Calculated properties

When NiCo2Ge (I4/mmm) is calculated with r2SCAN meta-GGA, the width of hyperbolic range is 0.00 eV and the mean interband ε2 from 800 to 2500 nm is 28. We ran r2SCAN meta-GGA on SnAg4Se5 (I4/m) and found that its formation energy is -0.19 eV per atom. We ran r2SCAN meta-GGA on SnPt3Tl2S6 (P-3m1) and found that its mean Bader basin volume (Tl) is 29.4 Å³, its mean Bader basin volume (Pt) is 19.2 Å³, its mean Bader basin volume (Sn) is 15.7 Å³ and its mean Bader basin volume (S) is 24.8 Å³. We ran r²SCAN+U on Sr4ScV3O12 (I4/mmm) and found that its quadrupole coupling size (Sc) is 1.09 MHz and its highest NQR line (Sc) is 0.233 MHz. We ran r2SCAN meta-GGA on Y4Al4O11 (P1) and found that its mean Bader basin volume (Y) is 12.2 Å³, its mean Bader basin volume (Al) is 5.1 Å³ and its mean Bader basin volume (O) is 12.2 Å³. When ZrFeRbS3 (Cmcm) is calculated with r2SCAN meta-GGA, the field gradient Vzz (Rb) is 3.75 ×10²¹ V/m², the field gradient's asymmetry (Rb) is 0.81, the quadrupole coupling size (Rb) is 12.1 MHz, the highest NQR line (Rb) is 6.67 MHz, the field gradient Vzz (Fe) is 3.79 ×10²¹ V/m² and the field gradient's asymmetry (Fe) is 0.38. When V2Gd2O7 (C2) is calculated with r²SCAN+U, the electrons per atom (filled shells, Gd 5d) is 1.1, the band centre from the valence band top (filled shells, Gd 5d) is -5.01 eV, the electrons per atom (filled shells, Gd 4f) is 7.1, the band centre from the valence band top (filled shells, Gd 4f) is -4.42 eV, the electrons per atom (filled shells, V 3d) is 3.0 and the band centre from the valence band top (filled shells, V 3d) is -4.27 eV. We ran r2SCAN meta-GGA on Mg2Ag5Ga4 (Immm) and found that its width of hyperbolic range is 0.00 eV and its mean interband ε2 from 800 to 2500 nm is 49.